Calculated properties

When ordered W0.5Mo0.5TeSe [P-6m2, #187] is calculated with HSE06+D3, the calculated band gap is 1.02 eV.

We ran r2SCAN meta-GGA on Pt2Cu3 [P6_3/mmc, #194] and found that its bulk modulus is 206 GPa.

When NbW2C3 [P-6m2, #187] is calculated with GGA-PBEsol, the density is 13.19 g/cm³, the energy above competing phases is 87 meV/atom and the states at Fermi level is 0.29 per eV per atom.

When antiperovskite La3InO (spin-orbit: if heavy) is calculated with linear response in r2SCAN, the electron-phonon coupling λ is 0.32.

We ran r2SCAN meta-GGA on WSi2N4 [P6_3/mmc, #194] and found that its volume is 10.5 Å³ per atom.

When Be7SiN6 [Pmm2, #25] (temperature: 300) is calculated with Boltzmann equation in PET-MAD, on a structure that the potential relaxed and DFT didn't, the mean lattice thermal conductivity at 300 K by the Boltzmann equation in a learned potential is 41.40 W/(m K), the lattice thermal conductivity in its best direction at 300 K by the Boltzmann equation in a learned potential is 61.76 W/(m K), the lattice thermal conductivity in its worst direction at 300 K by the Boltzmann equation in a learned potential is 28.57 W/(m K), the ratio of the best direction's lattice thermal conductivity to the worst's at 300 K by the Boltzmann equation in a learned potential is 2.16, the mean lattice thermal conductivity with one isotope of each element at 300 K by the Boltzmann equation in a learned potential is 41.61 W/(m K) and the mean width of the phonons, as a share of their frequency, at 300 K by the Boltzmann equation in a learned potential is 0.75 %.

We ran Boltzmann equation in PET-MAD, on a structure that the potential relaxed and DFT didn't on CdInAlSiSb4 [I-4] (temperature: 300) and found that its mean lattice thermal conductivity at 300 K by the Boltzmann equation in a learned potential is 9.49 W/(m K), its lattice thermal conductivity in its best direction at 300 K by the Boltzmann equation in a learned potential is 10.06 W/(m K), its lattice thermal conductivity in its worst direction at 300 K by the Boltzmann equation in a learned potential is 8.35 W/(m K), its ratio of the best direction's lattice thermal conductivity to the worst's at 300 K by the Boltzmann equation in a learned potential is 1.20, its mean lattice thermal conductivity with one isotope of each element at 300 K by the Boltzmann equation in a learned potential is 9.60 W/(m K) and its mean width of the phonons, as a share of their frequency, at 300 K by the Boltzmann equation in a learned potential is 0.68 %.

We ran r2SCAN meta-GGA on Si8H3Br3 [P6_3, #173] and found that its volume is 22.0 Å³ per atom.

When CaCo2GeO6 [R-3] (temperature: 300) is calculated with r2SCAN+rVV10, the lattice thermal conductivity in its best direction at 300 K by the Boltzmann equation in r2SCAN is 34.04 W/(m K), the mean lattice thermal conductivity with one isotope of each element at 300 K by the Boltzmann equation in r2SCAN is 26.22 W/(m K), the share of the heat-carrying phonons' scattering that is by four-phonon collisions at 300 K by the Boltzmann equation in r2SCAN is 2.8 %, the free path beyond which half of the heat is carried at 300 K by the Boltzmann equation in r2SCAN is 61.1 nm, the lattice thermal conductivity along a at 300 K by the Boltzmann equation in r2SCAN is 34.04 W/(m K) and the lattice thermal conductivity along b at 300 K by the Boltzmann equation in r2SCAN is 34.04 W/(m K).

We ran HSE06 hybrid DFT on PbAuF5 [C2/c, #15] and found that its assured complexity factor of the electrons in HSE06 is 1.8, its assured density-of-states mass of the electrons in HSE06 is 1.89 mₑ, its least vertical distance from the electrons' band to the next, near its edge, in HSE06, up to 5 eV is 0.50 eV and its greater of the two carriers' density-of-states masses in HSE06 is 3.38 mₑ.

When CsTlAg2I4 [P4/mcc, #124] is calculated with r2SCAN+rVV10, the density is 6.18 g/cm³, the energy above competing phases is 8 meV/atom and the cohesive energy is 2.68 eV/atom.

We ran r2SCAN meta-GGA on CuTaSe2 [P63mc] and found that its volume is 18.7 Å³ per atom.

When the (110) surface of ScTaO4 [I41/a] is calculated with r2SCAN meta-GGA, the ionization potential is 7.88 eV.

We ran Eliashberg theory (on r2SCAN's linear response, with PBEsol's spin-orbit correction) on TiTaRu2 [Fm-3m, #225] (spin-orbit: if heavy) and found that its coherence length without defects in r2SCAN, with any correction for spin-orbit coupling is 53 nm, its spread of the superconducting gap over the Fermi surface in r2SCAN, with any correction for spin-orbit coupling is 59 % and its product of λ and the phonons' mean square energy in r2SCAN, with any correction for spin-orbit coupling is 262 meV².

When ordered K2AgIn0.25Al0.75As2 [P222, #16] (temperature: 300) is calculated with r2SCAN+rVV10, the lattice thermal conductivity along c at 300 K by the Boltzmann equation in r2SCAN is 1.05 W/(m K).

We ran r2SCAN meta-GGA on a (114) slab of HfZrAl5Si [Imm2, #44] and found that its surface energy is 1.30 J/m².